DFT results

PtNi₃SiGe₃ in Pm, No. 6 by MACE-MPA-0 (machine-learned potential) (remark: without LO-TO splitting) => top zone-centre optical mode 372 1/cm
WNb in Pm3̄m, No. 221, pressure: 8 GPa by DFT-PBE (remark: without LO-TO splitting) => top zone-centre optical mode 241 1/cm
SrZrFe₄ in F4̄3m, No. 216, spin polarization neglected by DFT-PBE => calculated band gap Eg 0.00 eV
CdI2-type platinum diselenide by SCAN => electronic density of states near the Fermi level (within about 0.2 eV) 0.165 states/eV per atom
ScGaAl2N4 in Pm by DFT-PBE (remark: doubtful: it includes the strain energy of another functional's geometry) => ΔHf -1.31 eV/atom
Ag₂SeP in R3̄m, No. 166 by DFT-PBEsol => mean atomic volume 18.3 A^3/atom
Na₂F in P3̄m1, No. 164 by DFT-PBE => crystal density 1.782 g/cm³, average nearest-neighbor distance 2.402 Å, a 3.430 Å, cell length c 5.941 Å, average nearest-neighbor distance at the 3-coordinate Na site 2.402 Å
Hg₃PSb in Pmm2, No. 25 by DFT-PBEsol => calculated band gap Eg 0.00 eV
MnFe₂ in P3̄m1, No. 164, biaxial ε∥ = -2%, (0001) plane by DFT-PBEsol => a 3.847 Å, cell length c 4.867 Å, crystal density 8.870 g/cm³, average nearest-neighbor distance 2.360 Å, shortest Mn–neighbor distance in the first coordination shell 2.357 Å, maximum distance from Mn to its first-shell neighbors 2.451 Å
IrCu in P6̄m2, No. 187 by PET-OMat-S (machine-learned potential) (remark: without LO-TO splitting) => top zone-centre optical mode 233 1/cm
SbTaCl₈ in P2/m, No. 10 by DFT (LDA) => effective mass of electrons 0.61 m_0
Ga2Al4NAs5 in P3m1 by PET-OMAD-S (machine-learned potential) => bulk modulus B0 76 GPa
AlInMnNi in P4/mmm, +2% biaxial strain in the (001) plane by DFT-PBEsol => net magnetization 0.62 μB per atom
In4SbP3 in P-43m, on the lattice of In4SbAs3 by r2SCAN+D3(BJ)-ATM => G_VRH 28.42 GPa, Hill-averaged Young's modulus 69.77 GPa, C11 69.33 GPa, C12 29.40 GPa, C44 36.00 GPa, ν_VRH 0.228
pre-perovskite PbTiO3 in I4/m, -2.25% biaxial strain in the (110) plane by PBE0 (remark: doubtful: it includes the strain energy of another functional's geometry) => energy relative to the unstrained structure 2.460 meV per atom
Sb4SeS in P-3m1, on the lattice of Bi4SeS by PBE+D3(BJ) (remark: doubtful) => electronic density of states near the Fermi level (within about 0.4 eV) 0.459 states/eV per atom
TaCo7 in P4/mmm by PET-OMat-S (machine-learned potential) => G_VRH 100.1 GPa, Hill-averaged Young's modulus 255.4 GPa, C11 280.4 GPa, C12 153.2 GPa, C13 148.6 GPa, C33 252.3 GPa
ScInAl₂N₄ in P3m1, No. 156 by DFT-PBE => calculated minimum direct band gap 1.600 eV
AsTaO₄ in Cmcm, No. 63 by WC (remark: doubtful: it includes the strain energy of another functional's geometry) => ΔHf -2.04 eV/atom
AlN in F-43m, -1% uniaxial strain along [001] by DFT-PBEsol => mean electronic dielectric constant ε∞ 4.634, mean long-wavelength refractive index 2.153, extraordinary minus ordinary refractive index 0.003; vs observed: unstrained AlN (P63mc): refractive index 2.1 (infrared); unstrained AlN (zinc blende, F-43m): electronic permittivity 4.2
ordered Zr₀.₅Ti₀.₅O₂ in P4̄m2, No. 115, pressure: 8 GPa by PET-OMAD-S (machine-learned potential) => mean atomic volume 10.0 A^3/atom
LaNi₃B₄O₁₂ in R32, No. 155 by PBE+U => net magnetization 0.15 μB per atom
InGa3N2As2 in Pm, +2.25% biaxial strain in the (001) plane by DFT-PBEsol => a 6.207 Å, unit-cell parameter b 3.660 Å, cell length c 6.291 Å, crystal density 5.833 g/cm³, average nearest-neighbor distance 2.146 Å, shortest Ga–neighbor distance in the first coordination shell 1.988 Å
Rb₂Sr₂Cl₃I₃ in Pmmm, No. 47 by rev-vdW-DF2 (remark: without LO-TO splitting) => top zone-centre optical mode 263 1/cm